{"compound": "La₃HfP₄", "space_group": "Cmmm, #65", "method": "DFT (r2SCAN)", "bare Drude plasma energy [eV]": 3.59, "lowest plasmon frequency [eV]": 0.98, "width of the transparency window above the plasmon [eV]": 0.16, "solar absorptance of an opaque sample [%]": 63, "daylight transmission at 10 nm thickness [%]": 41, "width of the photon-energy range with hyperbolic dispersion [eV]": 0.00}
{"compound": "BaSnV₂O₈", "space_group": "P3̄, #147", "system": "Sn-119 Mossbauer data", "method": "DFT (r2SCAN)", "isomer shift (IS) at the Sn site relative to CaSnO₃ or SnO₂ [mm/s]": -0.06, "quadrupole splitting ΔE_Q of Sn [mm/s]": 0.37, "electric field gradient (EFG) V_zz at tin nuclei [×10²¹ V/m²]": -4.43, "EFG asymmetry parameter η at the Sn site": 0.00}
{"compound": "Hf₆ZnAs₂", "space_group": "P6̄2m, #189", "method": "DFT (r2SCAN)", "density of states at the Fermi energy including spin-orbit interaction [per eV per atom]": 0.36}
{"compound": "Zr₃Rh₂Cu", "space_group": "P4/mmm, #123", "method": "DFT (r2SCAN)", "bulk resistivity times mean free path along the axis where the product is largest [×10⁻¹⁶ Ω m²]": 43.4}
{"compound": "MgZrRh₂", "space_group": "Fm3̄m, #225", "method": "DFT (r2SCAN)", "400–700 nm absorption cross section per volume of a sphere in water in the small-particle limit [μm²/μm³]": 17, "700–1350 nm absorption cross section per volume of a sphere in water in the small-particle limit [μm²/μm³]": 5.2}
{"compound": "barium zinc germanate", "space_group": "P6₃, #173", "method": "DFT (r2SCAN)", "average Ba Bader charge [e]": 1.65, "average Zn Bader charge [e]": 1.31, "average Ge Bader charge [e]": 2.42, "average O Bader charge [e]": -1.35}
{"compound": "Sr3OS2", "space_group": "P-3m1", "method": "DFT (r2SCAN)", "average Sr Bader charge [e]": 1.52, "average O Bader charge [e]": -1.55, "average S Bader charge [e]": -1.51}
{"compound": "Ti₆PdSb₂", "space_group": "P6̄2m, #189", "method": "DFT (r2SCAN)", "λ at the reflectance dip [nm]": 450, "dip reflectivity R_dip [%]": 47}
{"compound": "Cu5Si", "space_group": "Cmmm", "method": "DFT (r2SCAN)", "400–700 nm absorption cross section per volume of a sphere in water in the small-particle limit [μm²/μm³]": 25, "700–1350 nm absorption cross section per volume of a sphere in water in the small-particle limit [μm²/μm³]": 1.7}
{"compound": "Ca₃Ni₄Ga₄", "space_group": "I4̄3m, #217", "method": "DFT (r2SCAN)", "occupation n_3d per Ni atom": 8.9, "normalized first moment of the occupied Ni 3d projected density of states about E_F [eV]": -1.99, "occupation n_4s per Ga atom": 1.5, "normalized first moment of the occupied Ga 4s projected density of states about E_F [eV]": -6.50, "occupation n_4p per Ga atom": 2.7, "normalized first moment of the occupied Ga 4p projected density of states about E_F [eV]": -2.43}
{"compound": "MnB4", "space_group": "Immm", "method": "DFT (r2SCAN)", "E_f [eV per atom]": -0.2}
{"compound": "Y₃Pt₇Si₄", "space_group": "C2/m, #12", "method": "DFT (r2SCAN)", "electronic density of states at the Fermi level N(E_F) [per eV per atom]": 0.33}